| Formula | Case | Theory | Remark | Result |
|---|---|---|---|---|
| solid Mn(C2H12B2N)2 (C2H12B2N has SMILES [BH3-][N+]([BH3-])(C)C) | I-42d phase, molecular solid, 4 formula units in each primitive cell | r²SCAN-D4//rev-vdW-DF2 | the same calculation in rev-vdW-DF2 missed its lab check on differences between like compounds; melting and decomposition are ignored; this method overstates metal-organics' vapor pressures, on average over tenfold | decimal logarithm of the saturated vapour pressure in Pa at 25 °C 0.7; decimal logarithm of the saturated vapour pressure in Pa at 50 °C 1.8; decimal logarithm of the saturated vapour pressure in Pa at 100 °C 3.6; decimal logarithm of the saturated vapour pressure in Pa at 150 °C 5.0; temperature for a sublimation pressure of 1 Torr 331 K |
| solid Ga2(C11H23NO3)2(Me)2 (C11H23NO3 has SMILES COCCN(CC(C)(C)[O-])CC(C)(C)[O-]) | hypothetical molecular solid isotypic with the aluminum analogue, P-1, Z(primitive) = 1 | r²SCAN-D4//rev-vdW-DF2 | the same calculation in rev-vdW-DF2 missed its lab check on differences between like compounds; melting and decomposition are ignored; this method overstates metal-organics' vapor pressures, on average over tenfold | decimal logarithm of the saturated vapour pressure in Pa at 25 °C -8.8; decimal logarithm of the saturated vapour pressure in Pa at 175 °C 0.9; decimal logarithm of the saturated vapour pressure in Pa at 225 °C 2.8; decimal logarithm of the saturated vapour pressure in Pa at 275 °C 4.4; temperature for a sublimation pressure of 1 Torr 478 K |
| solid Zn2(C9H18NO)2(Et)2 (C9H18NO has SMILES CC1(C)CCCC(C)(C)N1[O-]) | molecular crystal, space group P-1, Z = 1 per primitive cell, ordered model of a disordered crystal | r²SCAN+rVV10//rev-vdW-DF2 | the same calculation in rev-vdW-DF2 missed its lab check on differences between like compounds; melting and decomposition are ignored | decimal logarithm of the saturated vapour pressure in Pa at 25 °C -6.6; decimal logarithm of the saturated vapour pressure in Pa at 125 °C -0.3; decimal logarithm of the saturated vapour pressure in Pa at 175 °C 1.7; decimal logarithm of the saturated vapour pressure in Pa at 225 °C 3.4; temperature for a sublimation pressure of 1 Torr 459 K |
| solid C10H24Cl2GeN6 (SMILES CN(C)C(=[N][Ge]([Cl])([Cl])[N]=C(N(C)C)N(C)C)N(C)C) | P21/c phase, molecular solid, 4 formula units in each primitive cell | r²SCAN+rVV10//rev-vdW-DF2 | the same calculation in rev-vdW-DF2 missed its lab check on differences between like compounds; melting and decomposition are ignored | decimal logarithm of the saturated vapour pressure in Pa at 25 °C -6.3; decimal logarithm of the saturated vapour pressure in Pa at 125 °C -0.2; decimal logarithm of the saturated vapour pressure in Pa at 175 °C 1.8; decimal logarithm of the saturated vapour pressure in Pa at 225 °C 3.4; temperature for a sublimation pressure of 1 Torr 458 K |
| solid W(C9H14N2)(CO)5 (C9H14N2 has SMILES C=CCN1[C-]=[N+](CC=C)CC1) | P21/c phase, molecular solid, 4 formula units in each primitive cell | r²SCAN+rVV10//rev-vdW-DF2 | the same calculation in rev-vdW-DF2 missed its lab check on differences between like compounds; melting and decomposition are ignored | decimal logarithm of the saturated vapour pressure in Pa at 25 °C -4.9; decimal logarithm of the saturated vapour pressure in Pa at 75 °C -1.5; decimal logarithm of the saturated vapour pressure in Pa at 125 °C 1.0; decimal logarithm of the saturated vapour pressure in Pa at 175 °C 3.0; temperature for a sublimation pressure of 1 Torr 425 K |
| solid Zn2(C6H12NS2)4 (C6H12NS2 has SMILES CCN(C(=S)[S-])C(C)C) | P21/c phase, molecular solid, 2 formula units in each primitive cell | rev-vdW-DF2 | this method missed its lab check on differences between like compounds; melting and decomposition are ignored; this method overstates metal-organics' vapor pressures, on average over tenfold; this functional's sublimation energies depend on the pseudopotentials | decimal logarithm of the saturated vapour pressure in Pa at 200 °C 0.8; decimal logarithm of the saturated vapour pressure in Pa at 250 °C 2.5; decimal logarithm of the saturated vapour pressure in Pa at 300 °C 3.9 |
| solid Mo(C5H8N2)(CO)5 (C5H8N2 has SMILES Cn1[c-][n+](C)cc1) | molecular crystal, space group Cc, 4 formula units per primitive cell, hypothetical packing copied from the Cr analogue | rev-vdW-DF2 | this method missed its lab check on differences between like compounds; melting and decomposition are ignored; this method overstates metal-organics' vapor pressures, on average over tenfold; this functional's sublimation energies depend on the pseudopotentials | decimal logarithm of the saturated vapour pressure in Pa at 25 °C -0.7; decimal logarithm of the saturated vapour pressure in Pa at 75 °C 1.9; decimal logarithm of the saturated vapour pressure in Pa at 125 °C 3.9; temperature for a sublimation pressure of 1 Torr 353 K |
| Se2Cl2 as a crystalline solid | P21/c phase, molecular solid, 4 formula units in each primitive cell | r²SCAN-D4//rev-vdW-DF2 | the same calculation in rev-vdW-DF2 missed its lab check on differences between like compounds; melting and decomposition are ignored; the crystal's bond lengths may be wrong, to judge by measurements | decimal logarithm of the saturated vapour pressure in Pa at -25 °C 2.3; decimal logarithm of the saturated vapour pressure in Pa at 25 °C 4.4; decimal logarithm of the saturated vapour pressure in Pa at 75 °C 5.8; temperature for a sublimation pressure of 1 Torr 245 K |
| solid Cr(C10H14O)(CO)3 (C10H14O has SMILES CCOCCc1ccccc1) | P21/c phase, molecular solid, 4 formula units in each primitive cell | PBE0-D4//rev-vdW-DF2 | the same calculation in rev-vdW-DF2 missed its lab check on differences between like compounds; melting and decomposition are ignored; this method overstates metal-organics' vapor pressures, on average over tenfold | decimal logarithm of the saturated vapour pressure in Pa at 25 °C -1.9; decimal logarithm of the saturated vapour pressure in Pa at 100 °C 1.9; decimal logarithm of the saturated vapour pressure in Pa at 150 °C 3.7; decimal logarithm of the saturated vapour pressure in Pa at 200 °C 5.1; temperature for a sublimation pressure of 1 Torr 378 K |
| Sc(hfac)3 molecular crystal | molecular solid, P-3, 6 f.u. per primitive cell, assumed isostructural with the molybdenum analogue | rev-vdW-DF2 | this method missed its lab check on differences between like compounds; melting and decomposition are ignored; this method overstates metal-organics' vapor pressures, on average over tenfold; a very soft mode may overstate the entropy and pressure; this functional's sublimation energies depend on the pseudopotentials | decimal logarithm of the saturated vapour pressure in Pa at 0 °C -0.9 |
| solid Cr(C7H8)(C7H5N) (C7H8 has SMILES Cc1ccccc1, C7H5N has SMILES N#Cc1ccccc1) | molecular crystal of Pbca symmetry, primitive cell containing 8 formula units | rev-vdW-DF2 | this method missed its lab check on differences between like compounds; melting and decomposition are ignored; this method overstates metal-organics' vapor pressures, on average over tenfold; this functional's sublimation energies depend on the pseudopotentials | decimal logarithm of the saturated vapour pressure in Pa at 25 °C -2.9; decimal logarithm of the saturated vapour pressure in Pa at 75 °C -0.3; decimal logarithm of the saturated vapour pressure in Pa at 125 °C 1.7; decimal logarithm of the saturated vapour pressure in Pa at 175 °C 3.2; temperature for a sublimation pressure of 1 Torr 410 K |
| solid C8H20Sb2 (SMILES C[CH2][Sb]([CH2]C)[Sb]([CH2]C)[CH2]C) | molecular crystal, space group P21/c, 4 formula units per primitive cell | r²SCAN-D4//rev-vdW-DF2 | the same calculation in rev-vdW-DF2 missed its lab check on differences between like compounds; melting and decomposition are ignored; the crystal's bond lengths may be wrong, to judge by measurements; the crystal's vibrations may need more k-points; the crystal's structure is less sure, from a coarse mesh | decimal logarithm of the saturated vapour pressure in Pa at 25 °C -1.2; decimal logarithm of the saturated vapour pressure in Pa at 100 °C 2.3; decimal logarithm of the saturated vapour pressure in Pa at 150 °C 3.9; decimal logarithm of the saturated vapour pressure in Pa at 200 °C 5.1; temperature for a sublimation pressure of 1 Torr 369 K |
| solid Sn(S2CNEt2)4 | C2/c phase, molecular solid, 2 formula units in each primitive cell | PBE0-D4//rev-vdW-DF2 | the same calculation in rev-vdW-DF2 missed its lab check on differences between like compounds; melting and decomposition are ignored; this method overstates metal-organics' vapor pressures, on average over tenfold | decimal logarithm of the saturated vapour pressure in Pa at 25 °C -16.4; decimal logarithm of the saturated vapour pressure in Pa at 325 °C 2.9; decimal logarithm of the saturated vapour pressure in Pa at 375 °C 4.3; decimal logarithm of the saturated vapour pressure in Pa at 425 °C 5.6; temperature for a sublimation pressure of 1 Torr 575 K |
| solid In(C7H13N2)(Me)2 (C7H13N2 has SMILES CN=C(C)C=C(C)[N-]C) | molecular crystal, space group P21212, hypothetical packing copied from the Al analogue | r²SCAN-D4//rev-vdW-DF2 | the same calculation in rev-vdW-DF2 missed its lab check on differences between like compounds; melting and decomposition are ignored; this method overstates metal-organics' vapor pressures, on average over tenfold; the real compound may be bridged, and far less volatile; a very soft mode may overstate the entropy and pressure | decimal logarithm of the saturated vapour pressure in Pa at 25 °C 0.9 |
| solid C9H20BN (SMILES [BH3-][N+]12CCCCC1CCCC2) | molecular crystal, space group Pnma, 4 formula units per primitive cell | r²SCAN+rVV10//rev-vdW-DF2 | the same calculation in rev-vdW-DF2 missed its lab check on differences between like compounds; melting and decomposition are ignored | decimal logarithm of the saturated vapour pressure in Pa at 25 °C -1.4; decimal logarithm of the saturated vapour pressure in Pa at 50 °C -0.1; decimal logarithm of the saturated vapour pressure in Pa at 100 °C 1.9; decimal logarithm of the saturated vapour pressure in Pa at 150 °C 3.4; temperature for a sublimation pressure of 1 Torr 379 K |
| solid Ni(C12H28NP2Se)2 (C12H28NP2Se has SMILES CC(C)P(N=P([Se-])(C(C)C)C(C)C)C(C)C) | P21/c phase, molecular solid, 2 formula units in each primitive cell | r²SCAN+rVV10//rev-vdW-DF2 | the same calculation in rev-vdW-DF2 missed its lab check on differences between like compounds; melting and decomposition are ignored | decimal logarithm of the saturated vapour pressure in Pa at 275 °C 0.9 |